{"compound": "MoZnAl2", "space_group": "I-4m2, #119", "method": "r²SCAN", "bulk modulus K [GPa]": 152}
{"compound": "Y6FeSb2", "space_group": "P-62m, #189", "method": "r²SCAN", "bulk modulus K [GPa]": 61}
{"compound": "Ti4NbTe8", "space_group": "C2/m, #12", "method": "r²SCAN+rVV10", "bulk modulus K [GPa]": 52}
{"compound": "Mn2Fe3Ge", "space_group": "P2/c, #13", "method": "r²SCAN", "bulk modulus K [GPa]": 125}
{"compound": "AgCdInS3", "space_group": "Cc", "method": "r²SCAN+rVV10", "bulk modulus K [GPa]": 61}
{"compound": "RbUO3", "space_group": "Pm-3m, #221", "method": "r²SCAN", "bulk modulus K [GPa]": 145}
{"compound": "Tb4CdS2", "space_group": "Cmcm", "method": "r²SCAN", "bulk modulus K [GPa]": 73}
{"compound": "Mg2Pt3O8", "space_group": "R-3m", "method": "r²SCAN", "bulk modulus K [GPa]": 145}
{"compound": "Sr2CuSi", "space_group": "P2_1/m, #11", "method": "r²SCAN", "bulk modulus K [GPa]": 29}
{"compound": "PdInSb", "space_group": "P42/mmc", "method": "r²SCAN+rVV10", "bulk modulus K [GPa]": 93}
{"compound": "wolframite-type scandium orthoniobate", "method": "r²SCAN", "bulk modulus K [GPa]": 180}
{"compound": "MgGaAlSe4", "space_group": "I-4, #82", "method": "r²SCAN+rVV10", "bulk modulus K [GPa]": 41}